r2SCAN+D3(BJ) predicts that a sheet of MoReS₃Se in P2/m (N = 2 layers) has a density of states within about 0.2 eV of the Fermi level of 0.495 states/eV per atom.
optPBE-vdW gives a sheet of Hf₂Te₆Ti in C2/m (layer number N = 1) a density of states within about 0.2 eV of the Fermi level of 0.344 states/eV per atom.
r2SCAN+rVV10 gives PbSi₂Sn₃ in I-4m2 a computed band gap of 0.00 eV.
GGA-PBEsol predicts that GeMnSc in P4/nmm has an energy of formation of -0.60 eV/atom.
GGA-PBEsol gives a phosphorus substitutional on nitrogen in In₂NZr₆ in Fm-3m (sublattice concentration 1/4) a substitution energy of 1.73 eV.
HSE predicts that a boron substitutional on carbon (site 1 of 2) in CGeSi in Cm (sublattice concentration 1/12) has a substitution energy of -1.30 eV.
r2SCAN+SOC gives neutral hafnium on the zirconium site (site 4 of 5) in HfN₇NbZr₅ in R3m (simulation box of 42 atoms) a density of states within about 0.4 eV of the Fermi level of 0.328 states/eV per atom.
SOGGA predicts that a (110) slab of L21 GaMnRu₂ (8.4 Å slab) (remark: not the ground state; doubtful: it includes the strain energy of another functional's geometry) has a surface energy of 2.79 J/m2.
optB88-vdW gives Ag substituting for Cu (next to 8 Al, 1 Cu and 5 Ir) in Ir2Ni3Cu3Al8 in P4mm (1 in 6) (remark: doubtful: it includes the strain energy of another functional's geometry) a substitution energy of 0.83 eV.
HSE gives L12 Ir₃Ta (remark: doubtful: it includes the strain energy of another functional's geometry) an energy of formation of -0.87 eV/atom.
HSE predicts that Se substituting for P in SrPd3P in Pm (1 in 6) (remark: doubtful: it includes the strain energy of another functional's geometry) has a substitution energy of 0.42 eV.
HSE predicts that a neutral P vacancy in Al4P2AsSb in Amm2 (48-atom cell) (remark: doubtful) has a net spin moment of the cell of 1 μB.